DFT results

1. amorphous InGaZnO4 (cooled at 270 K/ps), O atom (bonded to 1 In and 3 Zn; 3.06 Å from the defect) at interstitial H (charge -1; as H on metal; nearest metals Zn at 1.6 Å, In at 1.9 Å, Zn at 2.9 Å, In at 3.1 Å and Ga at 3.2 Å): LAK on r2SCAN geometries (remark: such values missed their lab check; a learned potential made the glass; usually not the lowest form at this charge; the sign means little, as η is near 1) C_Q (e²qQ/h) of ¹⁷O -1.56 MHz